First-principles data

wurtzite GaN, N on the Ga site (NGa), charge +3, spin 1/2, about Cs symmetry, nucleus: Ga with 4 N at 1.92 to 1.95 Å, 1.92 Å from the atom with the most spin, mean of 2 alike by HSE06 (remark: the isotropic part lacks core polarization) => principal ⁶⁹Ga hyperfine value (smallest in size) -109 MHz, principal ⁶⁹Ga hyperfine value (middle in size) -109 MHz, principal ⁶⁹Ga hyperfine value (largest in size) -112 MHz